{"formula": "Co", "sg": "P63/mmc", "case": "cleavage through a sheet of Cd on Co sites in the (0001) plane, 4.78 Cd per nm² or 1 per 4 primitive cells of the plane, neutral cell, cut between atomic planes 1.98 Å apart", "xc": "r²SCAN on rescaled PBEsol geometries", "remark": "the same calculation in PBEsol missed its lab check", "change in relaxed work of separation per Cd atom (bulk-to-surface segregation energy, negative if embrittling) [eV]": -2.11, "relaxed (W_sep − W_sep,pure)/W_sep,pure [%]": -36.5}
{"formula": "Al", "sg": "Fm-3m, #225", "case": "(111) cleavage with Cd replacing Al atoms at the fracture plane, Γ_Cd = 3.63 nm⁻² (1 per 4 primitive 2D cells), cell charge q = 0, cleaved between atomic planes spaced by 2.30 Å", "xc": "r²SCAN+rVV10 on r²SCAN geometries", "remark": "the same calculation in r2SCAN missed its lab check", "change in relaxed work of separation per Cd atom (bulk-to-surface segregation energy, negative if embrittling) [eV]": -0.63, "relaxed (W_sep − W_sep,pure)/W_sep,pure [%]": -16.7}